Calculated properties

Crystal; Space group; System; Theory; Result
Al2Ga2Se3Te3; P2/m; -; r2SCAN+D3(BJ); "density 5.441 g/cm³; mean distance to the nearest neighbour 2.576 Å; lattice constant a 6.658 Å; lattice constant b 3.804 Å; lattice constant c 9.803 Å; β of the conventional cell 91.63 °"
MnCo2Mg3; P4/mmm; in the MnCo2Tl3 lattice; HISS; net moment 1.42 μB/atom